{"formula": "Al2GaBNP3", "sg": "Amm2", "case": "oxygen substituting for nitrogen, sublattice concentration 1/4", "xc": "PBE", "remark": "doubtful", "total magnetic moment per cell [μ_B]": 0.109, "largest local magnetic moment (spin contribution) [μ_B]": 0.058}
{"formula": "HfSnS3O", "sg": "Cm", "xc": "SevenNet-l3i5 (machine-learned potential)", "V/N [Å³ per atom]": 21}
{"formula": "MgAg", "sg": "R-3m", "case": "(11-20) surface, 7.5 Å film", "xc": "LDA", "average nearest-neighbor distance ⟨d_NN⟩ [Å]": 2.777, "height difference between the highest and lowest nuclei in the film [Å]": 6.324, "min. internuclear distance [Å]": 2.690}
{"formula": "Ga3Al2BAsSb5", "sg": "Cm", "xc": "r²SCAN", "remark": "doubtful: it includes the strain energy of another functional's geometry", "heat of formation [eV/atom]": -0.1}
{"formula": "scheelite-type KTcO4", "sg": "I41/a", "xc": "revPBE", "heat of formation [eV/atom]": -1.7, "observed": "formation enthalpy = -1035.1 kJ/mol, or -1.788 eV/atom (298 K)"}
{"formula": "In2AlGaO6", "sg": "Pm", "xc": "PBE", "heat of formation [eV/atom]": -2.0}
{"formula": "BaSrAl2As2", "sg": "Pm", "case": "neutral strontium vacancy, periodic cell with 24 atoms", "xc": "PBEsol", "average nearest-neighbor outward relaxation at the defect site [Å]": -0.013, "displacement d_max of the most displaced host atom [Å]": 0.204}
{"formula": "ordered InSe0.5S0.5", "sg": "R3m", "case": "2D sheet, 4 monolayers", "xc": "LDA", "remark": "doubtful", "ionisation energy [eV]": 5.6}
{"formula": "IrSbTe", "sg": "Pca2_1", "case": "(100) surface plane, film thickness 12.8 Å", "xc": "revPBE", "ionisation energy [eV]": 4.8}
{"formula": "Si2GeO6", "sg": "C222", "xc": "HSEsol", "remark": "doubtful: it includes the strain energy of another functional's geometry", "mixing enthalpy with respect to P6222 SiO2 and P6222 GeO2 [meV/atom]": 2.796}
{"formula": "CdIn2O4", "sg": "I41/amd", "case": "P substituting for O, 1 in 16", "xc": "PBE+D3(BJ)", "remark": "doubtful", "total magnetic moment per cell [μ_B]": 0.331, "largest local magnetic moment (spin contribution) [μ_B]": 0.182}
{"formula": "Hf2TiCN2", "sg": "I4/mmm", "xc": "PBE", "V/N [Å³ per atom]": 11}